O vacancy with extra F near the In-terminated InAs(001)/Al2O3 interface, 0.4 Å into the amorphous Al2O3 from interface 1, the upper cation-terminated (001) face of InAs against Al2O3
functional: HISS
remark: one site in one model; one charge is only metastable; includes a wider rearrangement of the stack; the same calculation in HSE06 missed its lab check
transition level above valence band of InAs (+1/-1): 1.52 eV